Computed values

With BLYP, we obtain for a (110)-oriented surface of Y<sub>5</sub>Ir<sub>4</sub>Ni (P4/mmm) (4.7-Å-thick slab) a computed band gap of 0.00 eV.
Calculations on TaNb<sub>3</sub>Cr<sub>3</sub> (P6mm) with MS-B86bl yield a computed band gap of 0.00 eV.
Calculations on a (110) thin film of Cs<sub>2</sub>CrF<sub>6</sub> (ca. 13 Å thick, outermost fluorine exchanged for bromine) with HSE06 yield a computed band gap of 0.00 eV.
With DD-RSH-CAM, we obtain for Mg<sub>2</sub>HgSe<sub>2</sub>Te (Cmc2<sub>1</sub>) a computed band gap of 2.46 eV.
With r²SCAN, we obtain for a (100)-oriented surface of CaPtAl (P4/nmm) (10.5-Å-thick slab) a computed band gap of 0.00 eV.
With r²SCAN, we obtain for elpasolite Rb<sub>2</sub>NaCuF<sub>6</sub> a computed band gap of 1.92 eV.
Calculations on a (010)-oriented surface of In<sub>3</sub>Se<sub>2</sub>S<sub>2</sub> (C2/m) (3.9-Å-thick slab) with HSE06 yield a computed band gap of 0.00 eV.
Calculations on HfCoSi (Pnma) with HSE06 yield a computed band gap of 0.00 eV.
With vdW-DF2, we obtain for Mg<sub>3</sub>RuPd<sub>2</sub>Sn<sub>3</sub> (P-62m) a computed band gap of 0.00 eV.
With HSE06, we obtain for Sc<sub>3</sub>RhGaAl<sub>2</sub>Sn<sub>2</sub> (Amm2) a computed band gap of 0.00 eV.
With HSE06, we obtain for a (10-10)-oriented surface of MgLaCu (P-62m) (13.2-Å-thick slab) a computed band gap of 0.00 eV.
With r²SCAN, we obtain for HfTiV<sub>2</sub>Mo<sub>8</sub> (Pmm2) a computed band gap of 0.00 eV.